Simulation summary

| compound | space group | method | remark | alloy formation enthalpy from the C222 parent compounds HfZr$_3$S$_8$ and HfZr$_3$Se$_8$ [meV atom⁻¹] |
|---|---|---|---|---|
| HfZr$_3$Se$_7$S | C2 | GGA-PBEsol | doubtful: it includes the strain energy of another functional's geometry | -2.473 |